[DFT-r2SCAN] niobium carbide (Fm-3m), V_C–Cl complex, Cl with 6 Nb and 12 C neighbors: closest Cl-Nb contact = 2.53 Å, closest Cl-C contact = 3.18 Å, d(Cl–V_C) with the vacancy at the nearest ideal C site = 0.00 Å
[BEEF-vdW on rev-vdW-DF2 geometries] bare Pt(111) surface, ordered monolayer of the phosphonic acid C12H24F3O3P (R-PO(OH)2 → RPO3H* + ½ H2, R = 12,12,12-trifluorododecyl), grafting density 5 molecules/nm², 1 per simulation cell (remark: this kind of calculation missed its lab check; such changes were mostly too negative; includes a rearrangement of the surface): work function shift relative to the uncoated surface = -0.24 eV
[r²SCAN+rVV10//rev-vdW-DF2] AlI3 adsorbed on Al/Co-terminated CoAl(110) precovered with 14.3 Al per nm², 0.91 nm² cell (remark: the same calculation in rev-vdW-DF2 missed its lab check on clean surfaces; the slab's lower magnetic state isn't used): chemisorption or physisorption energy (negative if bound) = -2.74 eV
[r²SCAN+rVV10//rev-vdW-DF2] reaction Rh(EtCp)(cod)* → Rh(cyclo[CCH2CH2CHCHCH2CH2CH])(EtCp)* + H* on Rh(100), cod: 1,5-cyclooctadiene (remark: this method puts whole depositions too far uphill; an adsorbed state has a lower form, perhaps behind a barrier; an adsorbate's ring lies on the surface, and has nearly left its metal): reaction energy for separately adsorbed reactants and products = -2.52 eV
[rev-vdW-DF2] the reaction Ir(MeCp)* → Ir(cyclo[C(CH2)CHCHCHCH])* + H* on Ir(100) (remark: this method missed its lab check; the barrier may be too low, as DFT didn't follow the whole path): intrinsic activation energy of the surface step, from the adsorbed reactant = 0.58 eV
[PBE0-D3(BJ)//ωB97X-D3(BJ)] gaseous Co(NH2)(cod)⁺, quartet, cation of: amido(1,5-cyclooctadiene)cobalt (remark: the doublet is spin-contaminated, so the true gap may differ much): E_elec(S = 1/2) − E_elec(S = 3/2) = 0.39 eV
[DFT-r2SCAN] cassiterite (tin dioxide), (N_O + Al_Sn) complex, charge +4, C1 symmetry, local vibrational mode: the 6th highest of 6 found about its light atoms, in a phonon gap (remark: its lab check passed, but had no case like this; the defect has a further local mode, which wasn't calculated): harmonic ¹⁴N → ¹⁵N isotope shift for the defect N atom = -2.3 cm⁻¹
[r²SCAN molecular dynamics] a-HfO2 (6.7 OH/nm²), recoil ejection of H from the surface, outermost H coordinated to 1 O of the surface, one run after a 6.176 eV kick straight out along the normal, lateral cell area 1.19 nm², 0 K (remark: a learned potential made the glass): restoring force on H at 1.64 fs = 5.28 eV/Å, restoring force on H at 3.75 fs = 4.82 eV/Å, restoring force on H at 7.9 fs = 1.45 eV/Å, restoring force on H at 17.21 fs = 0.13 eV/Å
[rev-vdW-DF2] the reaction MoF6* + Si(CH3)3* → MoF5* + SiF(CH3)3* on Mo(110) (remark: this method puts whole depositions too far uphill; an adsorbed state has a lower form, perhaps behind a barrier): reaction energy for separately adsorbed reactants and products = -1.33 eV
[HSE06-D3(BJ)] AlN(10-10) with OH and H coadsorbed one per site on all first-layer Al and N atoms respectively, band of the Al-O stretch of OH bonded to Al and Hf (one mode per cell) at the reacting site after the step O-H* + HfCl4 → O-HfCl3* + HCl, cell area 0.9 nm² (remark: the product may have lower forms): mean internuclear distance r of the bonds taking part in the stretch = 1.771 Å
[DFT-r2SCAN] amorphous Al2O3 between Mo(110) electrodes with 6.2 more O per nm², added Si atom (bonded to 8 Mo at 2.50 to 2.96 Å; 0.3 Å into the electrode from the electrode's outer plane) at Si on Mo's site (0.3 Å into the electrode from the electrode's outer plane) in a stack (remark: one small model of the interface; the stack has a lower, rebuilt form): Bader atomic charge QB(Si) in the electronic ground state = -0.35 e
[rev-vdW-DF2] Ni(C2H5)Cl* → NiCl* + C2H5* on Al-terminated Ni2Al3(10-11): TS Ni···C distance (bond cleavage) = 3.10 Å, ν_imag of the transition state (magnitude, slab frozen) = 42 cm⁻¹, Bader charge on the adsorbate in the transition state (net) = -2.91 e, ZPVE correction to the forward barrier height = -0.02 eV
[transition-state theory on r²SCAN+rVV10] amorphous Al2O3, one triplet O2 molecule (remark: not checked against measurements; a learned potential made the glass; the search can miss sites where the gas takes an electron or reacts; for the intact gas, which may also react with the glass; uncertain by an order of magnitude or more; a real film may be far more permeable; in some cells the gas reacts beyond the saddle, or the gas is partly an ion, which semilocal DFT favours, or some of the gas's spin passes to the glass, or a lower path may be missing, or what the saddle joins is unconfirmed, or the barrier is only a lower bound for its path, or the top is approximate, as no saddle converged, or the gas only turns or shifts at the saddle): log₁₀[P/(mol m⁻¹ s⁻¹ Pa⁻¹)] for the dilute gas at 25 °C, 5-cell median = -90.8, log₁₀[P/(mol m⁻¹ s⁻¹ Pa⁻¹)] for the dilute gas at 200 °C, 5-cell median = -63.1, log₁₀[P/(mol m⁻¹ s⁻¹ Pa⁻¹)] for the dilute gas at 400 °C, 5-cell median = -49.0
[r²SCAN on HSE06 geometries] monoclinic gallium oxide, point defect K_Ga, charge +2, spin 2, on the Ga site with 4 O at a mean 1.84 Å, about C1 symmetry, nucleus: K with 5 O at 2.23 to 3.12 Å, part of the defect, 2.23 Å from the atom with the most spin (remark: a lower, rearranged state exists; the ground state is unsure; the isotropic part lacks core polarization): ³⁹K isotropic hyperfine parameter a = 12.0 MHz, anisotropic ³⁹K hyperfine constant b (A∥ = a + 2b) = -1.32 MHz
[PBEsol at r²SCAN's lattice] cubic indium oxide, point defect Li_In, q = 0, point group C2: average distance between the defect Li and its 4 neighbouring O atoms in a supercell of 80 lattice sites sampled at a single k-point = 2.092 Å, O-O bond distance at the defect in a 80-site cell with one k-point = 1.493 Å
[DFT-r2SCAN] amorphous oxide with a metal composition of In:Ga:Zn = 1:3:2, O atom (bonded to 1 Ga and 3 Zn; 2.76 Å from the defect) at interstitial H (charge -1; as a hydroxyl; nearest metals Zn at 2.4 Å, Ga at 2.4 Å, In at 2.7 Å, Zn at 2.8 Å and Zn at 2.8 Å) (remark: not checked against measurements; a learned potential made the glass; metals trap two of the electrons, and in HSE06 such forms are almost never as stable as charge +1; without the cell's charged background, about 0.2 eV higher per unit of positive charge; with the core hole its sign may differ): initial-state contribution to the O 1s binding energy shift from the average over O atoms in the defect-free film = 0.33 eV, initial-state O 1s core-level shift (CLS) from the same atom's binding energy in the pristine structure = 0.03 eV
[DFT-r2SCAN] amorphous gallium-zinc oxide (2:1 Ga:Zn), O atom (bonded to 1 Ga and 3 Zn; 3.46 Å from the defect) at an O vacancy with one H 2.5 Å away (charge -1; as H on metal; the missing O was bonded to 2 Ga and 2 Zn; the metals nearest to the vacant site are Zn at 1.6 Å, Ga at 2.1 Å, Ga at 2.2 Å, Zn at 2.4 Å and Ga at 3.6 Å) (remark: such values missed their lab check; a learned potential made the glass; metals trap two of the electrons): ¹⁷O C_Q = 1.00 MHz, asymmetry parameter of the nuclear quadrupole interaction = 0.84
[DFT-PBEsol] niobium disilicide (P6222), C40 phase, under uniaxial tensile stress along [10-10]: tensile stress (true) at 1% extension = 3.34 GPa, tensile stress (true) at 2.5% extension = 7.84 GPa, tensile stress (true) at 5% extension = 14.1 GPa, tensile stress (true) at 7.5% extension = 19.0 GPa, tensile stress (true) at 10% extension = 22.7 GPa, tensile stress (true) at 12.5% extension = 25.1 GPa
[DFT-HSE06] missing Al atom near the interface of an Al2O3 film on Al0.25Ga0.75N(0001), depth 6.0 Å in Al0.25Ga0.75N, interface 1 = Ga-polar (0001) Al0.25Ga0.75N meeting Al2O3, 4 N nearest neighbours (remark: one site in one model; the defect moves or rebonds away from this site; this method missed its lab check): thermodynamic charge transition level ε(+4/+3) referenced to the Al0.25Ga0.75N valence band maximum = 0.16 eV, E_CBM(Al0.25Ga0.75N) − ε(+4/+3) = 3.55 eV, trap energy ET − EV for the +4/+3 transition, with respect to the a-Al2O3 valence band = 0.37 eV, thermodynamic transition level (+4/+3), energy below the conduction band minimum of amorphous Al2O3 = 5.07 eV, thermodynamic charge transition level ε(+3/0) referenced to the Al0.25Ga0.75N valence band maximum = 1.09 eV, E_CBM(Al0.25Ga0.75N) − ε(+3/0) = 2.62 eV
[DFT-r2SCAN] La-doped InGaZnO4 (R3m, 6.25% of Zn sites, 7.7×10²⁰ cm⁻³), Ga and Zn on separate crystal planes, periodically arranged neutral dopants, cell fixed to the undoped r2SCAN one, spin-orbit interaction omitted (remark: not checked against measurements): free electrons per dopant = 1
[r²SCAN+rVV10] Br-for-H exchanged 4H-SiC(000-1) (3.1 per nm²) starting from one H on every top C, 0.98 nm² surface cell (remark: on the hexagonally stacked one of this polytype's two terraces): pre-modification mean Bader charge of surface C that becomes bonded to 1 added Br = -2.19 e, Q_Bader (mean, after modification) of surface C bonded to 1 added Br = -2.07 e, ⟨d(C–Si)⟩ of the intact back bonds before modification for surface C bonded to 1 of the added Br atoms = 1.873 Å, mean C–Si back-bond length after modification, intact back bonds of surface C bonded to 1 added Br = 1.883 Å
[DFT-r2SCAN] bcc W(110)/N-terminated rocksalt TaN(111)/bcc W(110) heterostructure with a TaN thickness of 7 atomic planes, layers given from bottom to top, coincidence supercell of 6:5:6 surface cells, strain ≤ 1.3%, close-packed directions rotated by 19° then 19° from one crystal to the next (remark: this method missed its lab check; an idealized interface): work of adhesion Wad between the bottom W layer and the TaN = 2.62 J m⁻²
[rev-vdW-DF2 on r²SCAN+rVV10 geometries] one F atom on free-standing monolayer 1H-WS2 with two S vacancies, one in each face and as close as they can be (remark: barely checked against measurements): Eb (most stable site, vs. free atom, positive when bound) = 4.19 eV, relative energy at the most stable site, ½ F2 reference = -3.02 eV, energy of the most stable site referenced to the pristine-sheet adatom = -2.52 eV
[DFT-r2SCAN] CoSi (P213), interstitial B, most stable site, B next to 3 Si and 4 Co (remark: rough, from a coarse k-mesh): V_rel = 8.1 Å³